Calculations on SbOBr (P21/m) with DFT-HSE06 yield a calculated band gap of 2.7 eV. Calculations on rhombohedral TaMoSe4 (R3m) with r2SCAN+rVV10 yield a largest atomic moment of 0.33 μB, a magnetisation of 0.06 T, a size of the spin polarisation at Fermi level of 29 % and a lead of parallel spins over the best other order of 0.0 meV per magnetic atom. Calculations on cubic LuGaTe2 (Fd-3m) with DFT-r2SCAN yield a volume of 30 Å³/atom. Calculations on orthorhombic CaPb2PdO6 (Cmmm) with DFT-r2SCAN yield a calculated band gap of 0.0 eV. Calculations on monoclinic Sr3SnSe2S2 (Cm) with DFT-r2SCAN yield a density of 4.28 g/cm³, an energy above competing phases of 20 meV/atom and a cohesive energy of 4.37 eV/atom. Calculations on chalcopyrite BeSiAs2 (I-42d) (temperature: 300) with DFT-PBEsol yield a rise in the lattice thermal conductivity in PBEsol at 300 K with one isotope of each element of 0.8 %. Calculations on tetragonal TiSi11N16 (P-4) with DFT-HSE06 yield a calculated band gap of 4.0 eV. Calculations on triclinic Cs2Zr3O7 (P-1) with DD-RSH-CAM with spin-orbit coupling yield a calculated band gap of 7.3 eV. With r2SCAN, of the electrons alone, at long wavelengths, we obtain for orthorhombic BiThO3(IO3) (Pca2_1) a birefringence of 0.083 and a refractive index of 2.252. With r2SCANh, we obtain for orthorhombic VO (vanadium monoxide) (Pmmn) a calculated band gap of 2.9 eV. Calculations on hexagonal LaCuCd (P-62m) with anisotropic Eliashberg theory in r2SCAN yield a superconducting temperature by anisotropic Eliashberg theory in r2SCAN of 2.8 K. With r2SCAN+rVV10, we obtain for trigonal TaSiC2 (P3m1) a net moment of 0.0 μB/atom. Calculations on rhombohedral RbSrI3 (R-3c) with r2SCAN+rVV10 yield a volume of 48 Å³/atom. With DFT-r2SCAN, we obtain for monoclinic SrNF (C2/m) a net moment of 0.0 μB/atom. With Boltzmann equation in PET-MAD, on a structure that the potential relaxed and DFT didn't, we obtain for KCoO2 (P63/mmc) (temperature: 300) a mean lattice thermal conductivity at 300 K by the Boltzmann equation in a learned potential of 27.44 W/(m K), a lattice thermal conductivity in its best direction at 300 K by the Boltzmann equation in a learned potential of 35.94 W/(m K), a lattice thermal conductivity in its worst direction at 300 K by the Boltzmann equation in a learned potential of 10.43 W/(m K), a ratio of the best direction's lattice thermal conductivity to the worst's at 300 K by the Boltzmann equation in a learned potential of 3.45, a mean lattice thermal conductivity with one isotope of each element at 300 K by the Boltzmann equation in a learned potential of 28.09 W/(m K) and a mean width of the phonons, as a share of their frequency, at 300 K by the Boltzmann equation in a learned potential of 0.6 %. Calculations on orthorhombic Ga4P3HS (Pmn2_1) with r2SCAN+D4 yield a holes' least distance to the next band, among the states near their edge of 0.23 eV, a hole mass in the lightest direction of 0.14 mₑ, a holes' distance to the next band at their edge of 0.28 eV, a mean hole mass within the layers of 0.22 mₑ, a distance from the electrons' edge to the other spin's of 0.00 eV and a distance from the holes' edge to the other spin's of 0.00 eV.